formula & system & functional & remark & result \\
\hline
hexagonal GeO2 & molybdenum at an interstitial site & DD-RSH-CAM & a lower state may be missing; less sure for a partly filled d or f shell; the host's gap may be too wide; this method missed its lab check & transition level (+3/+1) below Ec 3.43 eV \\
single Co adatom on Au(1 ML, pseudomorphic)/Ru(0001) & - & transition-state theory on PBEsol with r²SCAN+rVV10's prefactor & not checked against measurements; the added element's arrangement is assumed; only a scale, as the barrier is under 3 kT & jump rate per path along the easiest diffusion direction at 250 °C 2.8e+11 s⁻¹; jump rate per path along the easiest diffusion direction at 400 °C 4.5e+11 s⁻¹ \\
monoclinic Ga2O3 & magnesium-silicon pair (Mg_Ga–Si_Ga), charge 0, on the Ga site with 6 O at 1.94 to 2.07 Å and the Ga site with 4 O at 1.84 to 1.87 Å, atom: Mg with 6 O at 2.00 to 2.12 Å, part of the defect & PBEsol ΔSCF on r²SCAN geometries & such values missed their lab check, which had only other elements; the frozen core may make Mg's shifts 10 to 20% too large & Mg 2p XPS chemical shift vs. Mg on the Ga site (q = -1) 0.52 eV \\
fcc Cu Σ9 (221)[1-10] symmetrical tilt grain boundary with Ga impurity & one segregated atom for every 0.77 nm² of boundary & r2SCAN & this method missed its lab check & energy change on moving the solute from a substitutional site in bulk Cu to the most stable segregation site -0.10 eV \\